Computed values

[r²SCAN+rVV10] Au2 cluster on Ru(0001), lowest form found, unreacted with the surface (remark: this method missed its lab check; the program warned about an electronic state): energy released per atom when isolated adatoms aggregate into the cluster (positive if exothermic) = 0.05 eV, E_(N−1) + E_1 − E_N (adsorbed clusters and isolated adatom) = 0.11 eV, energy per atom above the bulk-metal reference = 0.01 eV, E_b = (E_slab + n E_atom − E_cluster/slab)/n = 3.81 eV
[RPBE ΔSCF on r²SCAN+rVV10 geometries] bare NiSi (010) substrate (Pnma axes, b < a, c), C atom (bonded to 3 H and Zn) of intact adsorbed ZnMe2, coverage 0.89 per nm² (remark: not checked against measurements; the thin slab distorts; the surface is metastable, as it has a lower form; at best metastable, as a reacted form is lower): core-level C 1s binding-energy shift (relative to C bonded to 3 H and Zn in gaseous ZnMe2, after adding the adsorbate-free surface's work function) = -2.20 eV
[PBEsol ΔSCF on r²SCAN+rVV10 geometries] bare W(110) slab, Cl atom (bonded to 3 W of the surface; one of 3 alike) of reacted MoCl5 (split into Cl2Mo (on W) and 3 × Cl (on W)), coverage 0.88 per nm² (remark: not checked against measurements; other products may be lower): chemical shift of the chlorine 2p3/2 binding energy relative to chlorine bonded to hydrogen in HCl vapour, corrected by adding the work function of the adsorbate-free surface = -2.94 eV
[r²SCAN with half a core hole] amorphous In-Ga-Zn oxide (In:Ga:Zn = 3:1:1), hydroxyl's O at interstitial H (charge +1) (remark: such values missed their lab check; a learned potential made the glass; some sites include a lasting rearrangement of the glass): O K-edge XANES centroid energy (max. of 16 sites, range 528–548 eV, broadening 1 eV, calibrated to the expt. ZnO peak) = 540.20 eV, O K-edge NEXAFS centroid variability between sites (1 SD, n = 16) = 0.24 eV, O K-edge XAS onset shift vs. the same atom without the defect (mean of 16 sites) = 2.09 eV, chemical shift of the O K absorption edge onset relative to the same atom with no defect (bottom of the range over 16 sites) = 1.08 eV, change in onset energy of an atom's O K-edge absorption on introducing the defect, highest of 16 sites = 2.67 eV, 1σ(ΔE_onset) for O K-edge absorption over 16 sites = 0.39 eV
[DFT-r2SCAN] tetragonal molybdenum disilicide (MoSi₂) (I4/mmm), C11b structure, in uniaxial strain normal to (001), lateral lattice held (remark: past the first instability in r2SCAN): true stress at 12% elongation = 35.6 GPa, true stress at 15% elongation = 37.6 GPa, true stress at 18% elongation = 37.9 GPa, true stress at 21% elongation = 36.4 GPa
[r²SCAN+rVV10] (101) surface of α-cristobalite SiO₂ with a single-silanol density of 4.9 nm⁻², etch step (*O)3Si(CF3) + HCl(g) → (*O)2SiCl(CF3) + *OH (HCl breaking the Si-O back bond), 1.63 nm² cell: Si-Cl distance at the transition state (a bond that the reaction forms) = 2.86 Å, O-H distance at the transition state (a bond that the reaction forms) = 1.07 Å, chlorine–hydrogen separation in the transition state for the bond that breaks = 1.77 Å, silicon–oxygen separation in the transition state for the bond that breaks = 1.77 Å
[DFT-HSE06] c-indium oxide, In-site Mg, charge +1, spin 1, on the In site with 6 O at a mean 2.19 Å, about C1 symmetry, nucleus: In with 5 O at 2.09 to 2.20 Å, 3.7 Å from the atom with the most spin (remark: a lower, rearranged state exists; the isotropic part lacks core polarization): principal ¹¹⁵In hyperfine coupling constant of smallest magnitude = -83.1 MHz, ¹¹⁵In A-tensor principal component (middle in magnitude) = -84.5 MHz, A(¹¹⁵In) principal value (largest in magnitude) = -85.4 MHz
[rev-vdW-DF2] IrI adsorbed on Ir(111): minimum Ir-Ir bond length between adsorbate and surface = 2.46 Å, iridium–iodine bond length in the adsorbate = 2.51 Å
[LC-ωPBE-D3(BJ)/SMD//B3LYP-D4] rupture of the silicon–oxygen bond of the low-k organosilicate model compound Si(CH₃)(OH)₂-OSi(OH)₃ by the HF₂⁻ anion in an aqueous medium, 3 further explicit waters, etchant at 1 mol/L, associative path (remark: this method missed its lab check; the change with temperature is unreliable): log₁₀(k_TST/s⁻¹) per bond (80 °C, [etchant] = 1 M) = 3.0
[LDA on r²SCAN+rVV10 geometries] Sc substituting for Al paired with an N vacancy at the 180° domain wall on (213̄0) in wurtzite AlN, an IDB* with a kink every 2½ cells, whose step moves those kinks, charge +1, defect at (0.333, 0.667, 0) and (0.667, 0.333, 0) of the non-polar parent's cell, one defect per 82 Å² of wall (remark: not checked against measurements; uncorrected for its images' field, which can attract the wall): binding energy between defect and domain wall, E_b > 0 for attraction = 0.380 eV, magnitude of the defect energy difference between the two domains = 0.000 eV
[transition-state theory on HSE06-D3(BJ)//r²SCAN+rVV10] amorphous Ta2O5 with 4.7 OH per nm², HfCl4 adsorbed on a full inhibitor layer of acetylacetone (enol) (bound by Hacac + OH* → C5H7O2* + H2O; 3.1 per nm²), less one molecule per cell,, 1.27 nm² cell (remark: not checked against measurements; one patch of a glass that a learned potential made; the slab has a lower form; with estimated vibrations): Arrhenius activation energy for molecular desorption (250 °C) = 2.73 eV, log10(k_des/s⁻¹) for molecular desorption at 150 °C = -15.0, log10(k_des/s⁻¹) for molecular desorption at 250 °C = -8.8, log10(k_des/s⁻¹) for molecular desorption at 350 °C = -4.6
[B2GP-PLYP-D3(BJ)//ωB97X-D3(BJ)] gas-phase ion-pair formation e⁻ + SnH2(NHMe2) → SnH(NHMe2)⁺ + H⁻ + e⁻ (remark: not checked against measurements): thermochemical onset at 0 K = 8.01 eV
[r²SCAN+rVV10] slab model of the cubic HfO₂ (110) surface (Fm-3m, free-standing, 12 cation layers), bare, held to its symmetry (remark: not checked against measurements; keeps its phase only while its symmetry is held): cation-plane spacing d(1–2), numbered from the outermost plane, mean of top and bottom = 1.376 Å, cation-plane spacing d(2–3), numbered from the outermost plane, mean of top and bottom = 2.045 Å, cation-plane spacing d(3–4), numbered from the outermost plane, mean of top and bottom = 1.653 Å, cation-plane spacing d(4–5), numbered from the outermost plane, mean of top and bottom = 1.859 Å, cation-plane spacing d(5–6), numbered from the outermost plane, mean of top and bottom = 1.732 Å, cation-plane spacing d(6–7), numbered from the outermost plane, mean of top and bottom = 1.823 Å
[PBEsol ΔSCF on HSE06 geometries] Al2O3 on GaN(0001), Al atom (bonded to 3 O at 1.76 to 1.80 Å and 1 N at 1.86 Å; 0.9 Å into the amorphous Al2O3 from the interface at the N face (000-1) of GaN) in a stack (remark: atoms' shifts narrowly missed their lab check; one small model of the interface; the glass has partly ordered; the frozen core made Al's shifts 12% off in test molecules): aluminum 2p binding energy minus its average over the interior of the amorphous Al₂O₃ layer = -0.20 eV, Al 2p XPS shift (initial-state part, referenced to the average peak position inside the amorphous Al₂O₃ film) = 0.06 eV, final-state (relaxation) component of the Al 2p chemical shift referenced to the mean peak position inside the amorphous Al₂O₃ = -0.26 eV
[one-shot HSE06 on r²SCAN+rVV10 orbitals and geometries] vacuum-separated ZrO₂ (010) slab containing 4 cation layers and constructed from the monoclinic structure (space group P21/c), bare (remark: not checked against measurements; the film left that phase as it relaxed, and what it became depends on the search; the k-mesh can miss a band edge): ionization energy averaged over both surfaces = 9.08 eV, χ (mean of both faces) = 3.58 eV, theoretical E_gap (counting any surface states) = 5.50 eV
[DFT-PBEsol] hydroxylated α-Al₂O₃(0001) (15.3 bridging OH/nm²), band of the O-H stretch of hydrogen-bonded OH bonded to two Al (one mode per cell) at the reacting site after the step O-H* + SiCl4 → O-SiCl3* + HCl, 1.4 nm² cell (remark: not checked against measurements; the product may have lower forms; rough, from few k-points): integrated IR absorption intensity per cell, summed over both in-plane polarisations = 190 km/mol